Calculated properties

| Formula | Space group | System | Functional | Result |
|---|---|---|---|---|
| monoclinic O9 V2 Zn4 | P2$_{1}$ | Bi at the vanadium position (Bi$_{\mathrm{V}}$) | r2SCAN, against HSE06's band edges | E$_{C}$ − E$_{D}$ 3.30 eV; acceptor level position above E$_{v}$ 2.06 eV; deepest defect energy level (above the VBM or below the CBM, whichever is closer) 1.94 eV; defect PL peak position 1.06 eV; classical capture barrier 0.28 eV |
| rhombohedral Fe4 Ga2 Rh1(10$\bar{1}$4) surface | R$\bar{3}$m | - | r2SCAN meta-GGA | workfunction 4.24 eV |